formula & case & functional & remark & initial-state Zn 1s binding-energy shift (relative to its element's mean in the defect-free film) [eV] & initial-state Zn 1s binding-energy shift (relative to the same atom without the defect) [eV] \\
\hline
amorphous InGaZnO4 & Zn atom (bonded to 4 O; to 5 O without the defect; 2.35 Å from the defect) at an O vacancy (charge +2; the missing O was bonded to 1 In and 2 Zn; nearest metals In at 2.2 Å, Zn at 2.4 Å, Zn at 2.5 Å, Ga at 2.7 Å and Ga at 2.8 Å) & r²SCAN & not checked against measurements; a learned potential made the glass; without the cell's charged background, about 0.2 eV higher per unit of positive charge; with the core hole its sign may differ & 0.48 & 0.51 \\